hexagonal Li-Ti-Ga compound LiTi₅Ga₃ in P6₃/mcm, hexagonal
functional: r²SCAN
ρ: 5.31 g cm⁻³
formation energy with respect to competing phases: 37 meV/atom
cohesive energy E_c: 4.14 eV/atom
total DOS at the Fermi energy: 0.68 per eV per atom

trigonal MgMn₂As₂ (magnesium manganese arsenide) in P-3m1, trigonal
functional: r²SCAN+rVV10
ρ: 4.90 g cm⁻³
formation energy with respect to competing phases: -11 meV/atom
cohesive energy E_c: 3.52 eV/atom

CuMg3O4 in I4/mcm
functional: r²SCAN
ρ: 4.46 g cm⁻³
formation energy with respect to competing phases: 21 meV/atom
cohesive energy E_c: 4.95 eV/atom

monoclinic KNbWO₆ (potassium niobium tungsten oxide) in P2, monoclinic
functional: r²SCAN
ρ: 5.62 g cm⁻³
formation energy with respect to competing phases: -3 meV/atom
cohesive energy E_c: 6.18 eV/atom

ZrRuTe in F-43m
functional: r²SCAN
ρ: 8.53 g cm⁻³
formation energy with respect to competing phases: -53 meV/atom
cohesive energy E_c: 5.58 eV/atom

cubic Mn-Pd-Sn compound Mn₄Pd₅Sn₄ in P-43m, cubic
functional: r²SCAN
ρ: 8.37 g cm⁻³
formation energy with respect to competing phases: 6 meV/atom
cohesive energy E_c: 3.99 eV/atom
total DOS at the Fermi energy: 0.54 per eV per atom

orthorhombic Zr₃V₅N₄ (zirconium vanadium nitride) in Pmm2, orthorhombic, no spin
functional: GGA-PBE
ρ: 6.57 g cm⁻³
cohesive energy E_c: 6.61 eV/atom
total DOS at the Fermi energy: 0.57 per eV per atom

EuZnAsF in P4/nmm
functional: r²SCAN
ρ: 6.95 g cm⁻³
formation energy with respect to competing phases: -17 meV/atom
cohesive energy E_c: 3.92 eV/atom

trigonal CaAs₂O₆ in P-31m, trigonal
functional: r²SCAN+rVV10
ρ: 4.64 g cm⁻³
formation energy with respect to competing phases: -84 meV/atom
cohesive energy E_c: 4.82 eV/atom

orthorhombic Sr₂MnPdSi (strontium manganese palladium silicide) in Cmcm, orthorhombic
functional: GGA-PBE
ρ: 4.85 g cm⁻³
formation energy with respect to competing phases: 83 meV/atom
cohesive energy E_c: 3.49 eV/atom
total DOS at the Fermi energy: 0.43 per eV per atom

tetragonal Sr₂SiO₃Br₂ in I4/m, tetragonal
functional: r²SCAN
ρ: 4.30 g cm⁻³
formation energy with respect to competing phases: -6 meV/atom
cohesive energy E_c: 5.39 eV/atom

orthorhombic VNa₂Br₂Cl₂ in Cmmm, orthorhombic
functional: r²SCAN+U
ρ: 3.05 g cm⁻³
formation energy with respect to competing phases: 7 meV/atom